Q: What does r²SCAN shifted to the HSE06 gap give for monoclinic CsRbPuO3 (cesium rubidium plutonium oxide) [C2/c, no. 15]?
A: The threshold energy for direct absorption of 1 per micrometer is 2.96 eV, the computed energy difference ΔE (absorption onset minus band gap) is 0.05 eV, the threshold energy for direct absorption of 10 per micrometer is 3.39 eV, the absorption coefficient at 589 nm from direct transitions is 0.00 per μm and the ideal solar cell efficiency for a 0.5 μm thick absorber with direct absorption only is 4.7 %.